Formula  System  Method  Remark  Reaction threshold energy from thermochemistry at 0 K [eV]
gas-phase electron–SiHBr3 collision process yielding the SiBr3⁺ fragment ion, a neutral H atom and 2 free electrons  -  ωB97M-V//ωB97X-D3(BJ)  not checked against measurements  11.29
gas-phase ion-pair formation e⁻ + GaMeCl → GaCl⁻ + CH3⁺ + e⁻  -  ωB97M-V//ωB97X-D3(BJ)  not checked against measurements  10.38
the gas-phase dissociative ionization e⁻ + VCp → V⁺ + Cp + 2 e⁻  -  CCSD(T)//ωB97X-D3(BJ)  not checked against measurements  10.58
gas-phase dissociative ionization e⁻ + SnMe3(OAc) → SnMe2(OAc) + CH3⁺ + 2 e⁻  -  ωB97M-V//ωB97X-D3(BJ)  not checked against measurements  12.72
gas-phase dissociative electron attachment e⁻ + GeMe2I2 → GeMeI2⁻ + CH3  -  r2SCAN-D4//ωB97X-D3(BJ)  not checked against measurements  -0.06
gas-phase dissociative ionization e⁻ + TaCl4(OMe) → TaCl3(OMe) + Cl⁺ + 2 e⁻  -  r2SCAN-D4//ωB97X-D3(BJ)  not checked against measurements  17.06
gas-phase NH2⁺ formation via e⁻ + YH2(NH2) → YH2 + NH2⁺ + 2e⁻  -  B2GP-PLYP-D3(BJ)//ωB97X-D3(BJ)  not checked against measurements  15.43
gas-phase reaction e + YF2 → YF + F⁺ + 2e  -  CCSD(T)//ωB97X-D3(BJ)  not checked against measurements  23.50
the gas-phase dissociative ionization e⁻ + n-C4F9 → 1-C4F8 + F⁺ + 2 e⁻  parent molecule: nonafluorobutyl radical  PBE0-D3(BJ)//ωB97X-D3(BJ)  not checked against measurements  19.90
the gas-phase ion-pair formation e⁻ + TaO(OMe) → TaO⁻ + OCH3⁺ (rearranged) + e⁻  -  B2GP-PLYP-D3(BJ)//ωB97X-D3(BJ)  not checked against measurements; spin-contaminated  11.13
gas-phase ion-pair formation e⁻ + SiF4(NMe3) → SiF4⁻ + NMe3⁺ + e⁻  -  ωB97M-V//ωB97X-D3(BJ)  not checked against measurements  8.62
dissociative electron capture by IrF2(OH) in the gas phase giving IrF2 + OH⁻  -  B2GP-PLYP-D3(BJ)//ωB97X-D3(BJ)  not checked against measurements  0.86